| formula | space group | case | theory | strain energy per atom [meV atom⁻¹] | mean in-plane stress σ_∥ (positive = tensile) [GPa] |
|---|---|---|---|---|---|
| AlN | #216 | -1% equibiaxial strain in (001) | SCAN | 2.124 | -3.243 |